| crystal | symmetry | case | method | Drude plasma frequency [eV] |
|---|---|---|---|---|
| Zn₂Al₇Zr₂₁N₃₃ | Cm, #8 | wavelength: 555, thickness: 200 | r2SCAN, from the optical spectrum | 2.80 |
| Ca₃LaO₄ | Pm-3m, #221 | - | r2SCAN, from the optical spectrum | 3.92 |
| CaPtSi | P2₁3, #198 | - | r2SCAN, from the optical spectrum | 2.86 |
| Ba₃Ag₈ | P-6m2, #187 | - | r2SCAN, from the optical spectrum | 3.77 |
| Y5ZrN4F4 | R-3m | - | r2SCAN+D4, from the optical spectrum | 3.88 |
| MgSb₃Te₂ | P-3m1, #164 | - | r2SCAN+rVV10, from the optical spectrum | 3.98 |
| Bi6TaO12 | R-3 | - | r2SCAN+rVV10, from the optical spectrum | 1.50 |
| KB₆ | Pm-3m, #221 | - | r2SCAN, from the optical spectrum | 4.57 |